Simulation summary

We ran rev-vdW-DF2 on cyclo[C(CH(CH3)2)CH(O)CHC(CH3)CHCH] adsorbate on the (0001) surface of ruthenium and found that its q_Bader(ads) is -0.77 e, its Δφ on adsorption at 1.59 nm² per adsorbate is -0.92 eV and its highest adsorbate normal-mode frequency (harmonic approximation) is 3034 cm^-1.